Simulation summary

When Hf₃N₆NbZr₂ (space group P3m1, No. 156) is calculated with DFT (LDA) (remark: doubtful: it includes the strain energy of another functional's geometry), the ΔE_f is -2.0 eV/atom.
When Ca₂Ga₄LaSi₄Y (space group C2/m, No. 12) is calculated with MACE-MPA-0 (machine-learned potential), the ΔE_f is -0.6 eV/atom.